According to r²SCAN+rVV10, the reaction SnH4(g) → SnH3* + H* (dissociative adsorption) at the two atoms of one dimer (bare Ge and bare Ge) on otherwise Cl-passivated Ge(001)-2×1 surface (2.56 nm² surface cell) has a zero-point correction to Ea from the adsorbed state of -0.02 eV, a zero-point energy correction to the transition-state energy relative to the separated reactants of 0.03 eV, a zero-point energy correction to the adsorption energy before reaction of 0.04 eV and a ΔZPE of reaction (separated reactants → product) of 0.07 eV. At the r²SCAN+rVV10 level, the etch step (*O)2SiF2 + H(g) → (*O)SiF2• + *OH (H• breaking the Si-O back bond, from the O side; once the site has reacted with 1 HF) on amorphous SiO2 with 4.1 OH per nm² (at a site with one Si that starts bonded to F at 1.57, F at 1.58, O at 1.60 and O at 1.61 Å, whose 1.61 Å bond breaks, 1.45 nm² cell) (remark: one patch of a glass that a learned potential made; one site of one small amorphous model; the surface is metastable, as it has a lower form) shows a ZPE(TS) − ZPE(adsorbed reactant) of 0.03 eV and a ZPE correction to the reactant adsorption energy of 0.05 eV.